First-principles data

At the a mean-field microkinetic model on r2SCAN+rVV10//rev-vdW-DF2 (worse than guessing on published processes) level, thermal ALD of CoAl on Al/Co-terminated CoAl(110) from Co(EtCp)2, then Al(CH3)2Cl, then H2 (doses: 10 Pa for 2 s then 100 Pa for 10 s then 100 Pa for 10 s, with 5 s purges) (remark: this model missed its lab check; the model has no sink for the precursor's carbon, so any that stays limits growth; the slab's lower magnetic state isn't used; no growth of CoAl; that may be false, as this functional puts deposition too far uphill; not yet steady) shows a net Al growth per cycle (100 °C) of 0.017 atoms/nm² and a net Co growth per cycle (100 °C) of 0.0055 atoms/nm².
According to r2SCAN, the polar Pca2₁ phase of Hf<sub>0.5</sub>Zr<sub>0.5</sub>O<sub>2</sub> with 6.25 cat.% Al and compensating vacancies on 1.56% of O sites ((001) epitaxial film, -2% biaxial strain, alloy modeled by one Hf<sub>15</sub>Zr<sub>15</sub>Al<sub>2</sub>O<sub>63</sub> SQS) (remark: not checked against measurements) has a lattice constant a of 5.155 Å, a lattice constant b of 4.929 Å and a lattice constant c of 5.125 Å.
At the r2SCAN+rVV10 level, the reaction O-H* + Ru(EtCp)2 → O-Ru(EtCp)* + EtCpH (Ru(EtCp)2 = bis(ethylcyclopentadienyl)ruthenium) at a full inhibitor layer of acetic acid (bound by AcOH + OH* → C2H3O2* + H2O; 4.1 per nm²), less one molecule per cell, on amorphous TiO2 with 4.1 OH per nm² (1.46 nm² cell) (remark: not checked against measurements; one patch of a glass that a learned potential made; the separated products may be too high) shows a reaction energy (from the separated reactants to the separated products) of 1.67 eV.
At the ωB97M-V//ωB97X-D3(BJ) level, the gas-phase reaction e + ZnI<sub>2</sub> → ZnI + I⁺ + 2e (remark: not checked against measurements) shows a thermochemical threshold energy at 0 K of 13.45 eV.
According to HSE06, Si on N's site next to a vacancy of N in β-Si3N4 (P63/m) (on the N site with 3 Si neighbours at a mean 1.73 Å and the N site with 3 Si neighbours at a mean 1.74 Å, net spin 0 μB at charge +2 and 1 μB at charge +1, in a metastable form at charge +2) (remark: such values missed their lab check) has an emission width at 0 K (electron capture at charge +2) of 0.59 eV.
According to HSE06 (relaxed in HSE06), the nitrogen-on-oxygen substitutional defect in InGaZnO<sub>4</sub> (amorphous) (O site originally coordinated by Ga (1.86 Å), Zn (1.97 Å) and In (2.21 Å)) (remark: a learned potential made the glass; not checked against measurements, and a related check on crystals missed; one site in one model) has a reaction energy of filling the O vacancy (negative if favourable) (from ½N2, charge 0 when empty and -1 when filled, Fermi level at the conduction band minimum) of -0.11 eV and a reaction energy of filling the O vacancy (negative if favourable) (from ½N2, charge +2 when empty and -1 when filled, Fermi level at the conduction band minimum) of -0.33 eV.
According to r2SCAN+rVV10, MoOCl4 adsorbed on methylated amorphous SiO<sub>2</sub> with 2.8 Si-CH<sub>3</sub>/nm² and 1.4 OH/nm² (model of SiOCH) (cell footprint 1.45 nm²) (remark: not checked against measurements; one patch of a glass that a learned potential made; the slab may have a lower form) has a molecular adsorption energy (negative if bound) of -0.80 eV.
At the PBE0-D3(BJ)//ωB97X-D3(BJ) level, gaseous InF2Br (name: bromodifluoroindium) (remark: not checked against measurements) shows a vertical ionization energy of 11.62 eV, an adiabatic ionization energy of 10.98 eV, a vertical electron affinity of 1.38 eV, an adiabatic electron affinity of 2.45 eV and an anion vertical detachment energy of 3.46 eV.
At the ωB97M(2)//PBE0-D3(BJ) level, the gas-phase reaction HfCpMe3 → HfCpMe2 + Me (remark: not checked against measurements) shows a bond dissociation enthalpy at 298 K of 332.8 kJ/mol.
According to r2SCAN+rVV10, a surface O atom (bonded to 3 Hf, and to Al of the adsorbate; 2.9 Å below the adsorbate-free surface's top heavy atom) beside intact adsorbed AlMe2(OiPr) on amorphous HfO<sub>2</sub> with 6.7 OH groups/nm² (coverage = 0.84/nm2) (remark: one small patch, and a learned potential made the glass) has a shortest bond length O-Hf of 2.17 Å, a longest bond length O-Hf of 2.23 Å and a bond length O-Al (to the adsorbate) of 1.86 Å.
According to HSE06, the (O<sub>i</sub>–Zn<sub>Si</sub>) defect complex in diamond cubic elemental silicon (charge -1, spin 1/2, about Cs symmetry, nucleus: Zn with 4 Si at 2.34 to 2.48 Å, part of the defect, 2.48 Å from the atom with the most spin) (remark: the isotropic part lacks core polarization) has a principal ⁶⁷Zn hyperfine value (smallest in size) of 9.57 MHz, a principal ⁶⁷Zn hyperfine value (middle in size) of -23.1 MHz and a principal ⁶⁷Zn hyperfine value (largest in size) of -27.0 MHz.
At the a mean-field microkinetic model on rev-vdW-DF2 (worse than guessing on published processes) level, thermal (plasma-free) ALD of Mo on Mo(321), Mo(C<sub>6</sub>H<sub>6</sub>)<sub>2</sub> + HCOOH chemistry (doses: 10 Pa for 2 s then 100 Pa for 10 s, with 5 s purges) (remark: this model missed its lab check; every site acts as a step edge in the model; the precursor already loosens a ligand as it lands; the model has no sink for the precursor's carbon, so any that stays limits growth; saturation is unsure, as dense layers rebuild the surface; rests on which adsorbates are assumed to crowd each other; the precursor may go on decomposing, so the real window may end far lower; the film may be impure; near this end, deposition starts late, within 200 more cycles) shows a lowest temperature of the ALD window (scanned from 50 to 400 °C) of 375 °C.
At the B3LYP-D4/C-PCM level, hydrolysis of Si(OSiH<sub>3</sub>)<sub>2</sub>(OH)–OSiH<sub>3</sub> (a cluster mimicking SiO<sub>2</sub>) at the Si–O bond promoted by H<sub>2</sub>SO<sub>4</sub>(aq) (3 additional explicit water molecules, 1 M preassociated etchant, associative pathway) (remark: this method missed its lab check) shows a Gibbs energy rise at 25 °C (between the two points that set ωB97M-V's barrier) of 75.2 kJ/mol.
At the HSE06 on r2SCAN geometries level, an O atom (bonded to 3 In; 2.79 Å from the defect) at an O vacancy holding two H (charge +2; as one H on metal and a hydroxyl; the missing O was bonded to 4 In; nearest metals In at 2.0 Å, In at 2.3 Å, In at 2.4 Å, In at 3.0 Å and In at 3.7 Å) in a-In<sub>2</sub>O<sub>3</sub> (remark: such values missed their lab check; a learned potential made the glass) shows a quadrupole coupling C_Q of ¹⁷O of 5.78 MHz.
At the r2SCAN on HSE06 geometries level, Fe<sub>i</sub> in 4H-carborundum (4H polytype, charge +1, spin 3/2, about C3v symmetry, nucleus: Si with 4 C at 1.81 to 2.01 Å and 1 Fe at 2.15 Å, 2.15 Å from the atom with the most spin, mean of 3 alike) (remark: the isotropic part lacks core polarization) shows an isotropic ²⁹Si hyperfine coupling a of 6.05 MHz and an axial ²⁹Si hyperfine coupling b (A∥ = a + 2b) of -0.77 MHz.
According to r2SCAN, interstitial H in amorphous In-Ga-Zn oxide (In:Ga:Zn = 2:1:3) (charge -1, as a hydroxyl whose O is bonded to Ga at 1.88 Å, Ga at 1.96 Å, with the next O 1.62 Å from H) (remark: a learned potential made the glass; this method's wavenumbers just missed their lab check) has a harmonic O-H stretch wavenumber of 3208 cm-1, a O-H bond length of 0.987 Å and a Bader charge of H of 0.62 e.
According to rev-vdW-DF2, Ti(CH<sub>3</sub>CH(CH<sub>2</sub>)CH<sub>3</sub>)F<sub>3</sub>* → TiF<sub>3</sub>* + CH<sub>3</sub>CH(CH<sub>2</sub>)CH<sub>3</sub>* on the Al-terminated γ-TiAl(110) surface (remark: this method puts whole depositions too far uphill) has a reaction energy (each species adsorbed separately) of 0.64 eV.
At the HSE06 on r2SCAN geometries level, a Zn atom (bonded to 4 O; 2.85 Å from the defect) at interstitial H (charge -1; as H on metal; nearest metals Zn at 1.6 Å, Ga at 1.8 Å, Zn at 2.8 Å, Zn at 2.9 Å and Ga at 2.9 Å) in In-Ga-Zn oxide (amorphous, 1:3:2 metal atomic ratio) (remark: such values missed their lab check; a learned potential made the glass; usually not the lowest form at this charge) shows a quadrupole coupling C_Q of ⁶⁷Zn of 26.3 MHz.
According to LDA, perovskite-type SrTiO<sub>3</sub> in which barium replaces 3 of the strontium atoms in 4 formula units (lowest arrangement found, (111) film clamped to the lattice of SrRuO3, space group Pm, pseudocubic axes a ≤ b ≤ c) (remark: not checked against measurements; for one orientation of the dopants) has a lattice constant a of 3.894 Å, a lattice constant b of 3.896 Å, a lattice constant c of 3.896 Å, a volume per formula unit of 59.09 Å³, a mean bond angle at the anions that join octahedra of 176.5 degrees and a largest deviation of a cell angle from 90° of 0.9 degrees.
According to r2SCAN, an In atom (bonded to 6 O; 3.96 Å from the defect) at an O vacancy (charge 0; the missing O was bonded to 2 In and 1 Ga; nearest metals In at 1.7 Å, In at 1.9 Å, Ga at 2.3 Å, In at 3.3 Å and In at 3.7 Å) in In-Ga-Zn oxide (amorphous, 3:1:2 metal atomic ratio) (remark: such values missed their lab check, which had only other elements; a learned potential made the glass; it may ionize in a larger cell) has a quadrupole coupling C_Q of ¹¹⁵In of -199 MHz and a field-gradient asymmetry η of 0.64.
According to PBE0-D3(BJ)/SMD//B3LYP-D4, the aqueous cleavage of the Si-H bond of Si-H on the dimer of a nine-atom cage cut from Si(100) and capped with H (a cluster model of silicon) by HF2⁻ (3 further explicit waters, etchant at 1 mol/L, associative path) (remark: this method missed its lab check; the change with temperature is unreliable) has a log10 of the Eyring rate per bond in s⁻¹ (80 °C, 1 mol/L of etchant) of -4.5.
According to r2SCAN with HSE06 band edges + a hydrogenic model with r2SCAN's band mass, As<sub>Si</sub> in FeSi-type ruthenium monosilicide (P2<sub>1</sub>3) (remark: an unsure finite-size correction; spin-orbit coupling matters here, and is left out; a level near a band edge may be too shallow; this method missed its lab check) has a transition level above valence band (+1/0) of 0.73 eV and a transition level below conduction band (+1/0) of 0.01 eV.
At the r2SCAN level, Al on Li's site in LiAl (Fd-3m) shows a relaxation volume (256-site supercell) of 4.4 Å³, a distance from the defect atom to the nearest Al atom of 2.73 Å and a Bader charge of the Al defect atom of -0.31 e.
At the HSE06//r2SCAN+rVV10 level, hydroxylated wurtzite ZnO(0001) bearing 5.6 μ-OH per nm², after F replaced 0.9 OH per nm² (simulation cell with a 1.08 nm² cross-section parallel to the surface) (remark: the polar slab has an unscreened field) shows a highest occupied level of the slab's upper half (relative to vacuum) of -5.45 eV and a lowest unoccupied level of the slab's upper half (relative to vacuum) of -2.57 eV.